Calculated properties

Y3NbRu4 in P4/mmm, neutral Ru-on-Nb antisite (RuNb), 32-atom cell
functional: r2SCAN meta-GGA
density of states within about 0.4 eV of the Fermi energy: 0.630 states/eV per atom

Hf2Fe3Sn in P6_3/mmc
functional: WC
density of states within about 0.4 eV of the Fermi energy: 0.671 states/eV per atom
spin polarization near the Fermi level: -7.24 %
maximum local spin moment: 1.735 μ_B

YAgIn5 in P4/mmm
functional: SCAN+rVV10
density of states within about 0.4 eV of the Fermi energy: 0.381 states/eV per atom

Ba2IrO4 in I4/mmm
functional: rSCAN
density of states within about 0.4 eV of the Fermi energy: 0.468 states/eV per atom

Sn12GaGe17C6 in Cm
functional: HSE06 hybrid DFT
density of states within about 0.4 eV of the Fermi energy: 0.068 states/eV per atom

Ca2Pt3CuAl4 in P-4m2, neutral Ca-on-Pt antisite (4-fold site), 30-atom cell
functional: DFT-LDA
density of states within about 0.4 eV of the Fermi energy: 0.504 states/eV per atom

Pd6NiCu in P4/mmm
functional: DFT (PBEsol)
density of states within about 0.4 eV of the Fermi energy: 1.389 states/eV per atom
spin polarization near the Fermi level: -24.10 %
maximum local spin moment: 0.753 μ_B

Cu5SbAs2Se8 in P1, far pair
functional: HSE06 hybrid DFT
density of states within about 0.4 eV of the Fermi energy: 0.330 states/eV per atom

tetragonal ZnV2O4, K dopant on a vanadium site (K_V), 1 in 8
functional: r2SCAN meta-GGA
remark: not the ground state
density of states within about 0.4 eV of the Fermi energy: 0.296 states/eV per atom
spin polarization near the Fermi level: 99.98 %
cell spin magnetic moment: 12 μ_B
maximum local spin moment: 1.604 μ_B

Sc5Si2Sb in Fmmm
functional: r2SCAN+SOC
density of states within about 0.4 eV of the Fermi energy: 1.098 states/eV per atom

Cu3Zn in I4/mmm, Cd substituting for Zn, 1 in 9
functional: r2SCAN-L
density of states within about 0.4 eV of the Fermi energy: 0.283 states/eV per atom

Ir7In in Fm-3m, neutral Ir vacancy (next to 12 Ir), 32-atom cell
functional: LAK
density of states within about 0.4 eV of the Fermi energy: 0.710 states/eV per atom

Fe4PdNi7 in P-1, neutral Ni monovacancy (VNi) (site 1 of 4), 24-atom cell
functional: DFT (PBEsol)
density of states within about 0.4 eV of the Fermi energy: 1.032 states/eV per atom
spin polarization near the Fermi level: -52.87 %
cell spin magnetic moment: 30.25 μ_B
maximum local spin moment: 2.771 μ_B

Hf3Ge2 in P4/mbm, Sn dopant on a Hf site (SnHf) (4-fold site), 1 in 18
functional: r2SCAN meta-GGA
density of states within about 0.4 eV of the Fermi energy: 0.484 states/eV per atom

Ge4C in P-1, Bi dopant on a Ge site (BiGe) (site 1 of 4), 1 in 24
functional: HSEsol
density of states within about 0.4 eV of the Fermi energy: 0.092 states/eV per atom

RhPtGe in F-43m, Pd dopant on a Rh site (PdRh), 1 in 8
functional: DFT (PBEsol)
density of states within about 0.4 eV of the Fermi energy: 0.318 states/eV per atom